First-principles data

r2SCAN with independent particles and HSE06's gap, at long wavelengths gives SrSbO3 [#14] a static birefringence Δn (IPA) of 0.019 and a long-wavelength refractive index (IPA) of 2.25. r2SCAN with independent particles and HSE06's gap, at long wavelengths predicts that ZrTi2O6 [#60] has a static birefringence Δn (IPA) of 0.148 and a long-wavelength refractive index (IPA) of 2.29.